First-principles data

1. Li2InICl2 (I-42m, no. 121): HSE06 hybrid DFT density 3.319 g cm⁻³, average distance from each atom to its closest neighbor 2.616 Å, a 5.776 Å, c lattice constant 19.59 Å, average distance from the In site to its 8 nearest neighbors 3.553 Å
2. Cu3Al3SiSe8 (P-4, no. 81): PET-MAD-S 1.6 (machine-learned potential) (remark: without LO-TO splitting) ω_max(Γ) 423 cm-1
3. In4BAs3Sb2 (Cm, no. 8): MACE-MPA-0 (machine-learned potential) (remark: without LO-TO splitting) ω_max(Γ) 456 cm-1
4. C12F8N4S2 (C2/m), at 4.5 GPa: MACE-MPA-0+D3(BJ) (machine-learned potential) mean atomic volume 11.2 Å3/atom
5. CoNi2Cd (P4/mmm, no. 123): r2SCAN meta-GGA magnetic moment 0.74 μB per atom
6. Li2TlGaSe4 (I-42m): vdW-DF2 harmonic mean of the directional hole effective masses 0.340 m0
7. B3Sb2As (P3m1, no. 156): rSCAN mean atomic volume 16.6 Å3/atom
8. Sr4Al2Ge2AsP (Pm): LAK mean atomic volume 30.1 Å3/atom
9. CaFeBi2O6 (R3): PET-OMat-S (machine-learned potential) bulk modulus 107 GPa
10. Nb5Mn (P4/mmm, no. 123), uniaxial strain ε = +1% along [100]: optB88-vdW DOS near EF (about ±0.2 eV) 0.971 states/eV per atom
11. AgH4WNSe4 (I-4, no. 82): r²SCAN+D3(BJ) harmonic mean of the directional hole effective masses 1.051 m0, median of the optical transition energies 3.986 eV
12. Hf2WV2Se10 (P-3m1, no. 164): DFT-LDA (remark: doubtful) lowest optical phonon frequency at Γ (imaginary shown as negative) 19.16 cm-1
13. ZrCrSb (Pnma, no. 62): r²SCAN+rVV10 mean atomic volume 19.7 Å3/atom
14. Hf2ZrTiO8 (P-42m, no. 111), (001) in-plane biaxial strain of +1%: DFT (PBEsol) a 5.076 Å, c lattice constant 5.001 Å, density 8.042 g cm⁻³, average distance from each atom to its closest neighbor 1.995 Å, shortest center-to-vertex distance in the Zr coordination polyhedron 2.086 Å, maximum distance from Zr to its first-shell neighbors 2.347 Å
15. hexagonal Gd2O3 (P-3m1): optB86b-vdW+U+SOC largest local magnetic moment (spin contribution) 6.801 μ_B, maximum absolute m_orb over all atomic sites 0.008 μ_B
16. PbBrCl (Cmmm): PET-MAD-S 1.6 (machine-learned potential) (remark: without LO-TO splitting) ω_max(Γ) 220 cm-1